Simulation summary

double perovskite strontium zinc tungstate (#14) was studied in DFT (r2SCAN), where its r2SCAN electronic dielectric constant equals 4.40.

Al3AsP2 (#36) was studied in DFT (r2SCAN), where its r2SCAN electronic dielectric constant equals 7.68.